Calculated properties

[HISS] (101)-oriented delta′-NTi2 surface, 11.2 Å film: work function φ = 2.69 eV
[PBEsol] ZrTe (zirconium telluride), Se_Te defect in a sheet, 1 in 18: work function φ = 3.66 eV
[LDA] tetragonal Hf4AlP (hafnium aluminum phosphide) (I422), (100) surface, 6.5 Å film: work function φ = 2.95 eV
[r2SCAN+rVV10] PdNiSb (F-43m), (110) surface, 4.1 Å film: work function φ = 4.73 eV
[rev-vdW-DF2] hexagonal Pd2InGa intermetallic (P63/mmc), (11-20) surface, 8.3 Å film: work function φ = 4.59 eV
[PBEsol] tetragonal BaCaPt intermetallic (P4/nmm), (101) surface, 12.2 Å film: work function φ = 3.09 eV
[HSE06] WCr3 intermetallic, (110)-oriented slab, about 8 Å thick: work function φ = 4.84 eV
[PBEsol] tetragonal AgCu intermetallic (P4/mmm), (110) surface, 4.1 Å film (remark: doubtful): work function φ = 4.61 eV
[r2SCAN+D3(BJ)-ATM] tetragonal ScNb2Si2 (scandium niobium silicide) (P4/mbm), (100) surface, 6.9 Å film: work function φ = 3.88 eV
[r2SCAN] monoclinic ZnAl3 intermetallic (C2/m), (010) surface, 5.6 Å film: work function φ = 4.35 eV
[v2-sregTM] Hf3TaSe8 (hafnium tantalum selenide), neutral Ta_Hf defect (site 2 of 2) in a sheet, 36-atom cell: work function φ = 5.14 eV
[r2SCAN+SOC] TiIr4Al5 (P4/mmm), (110) surface, 8.3 Å film: work function φ = 4.86 eV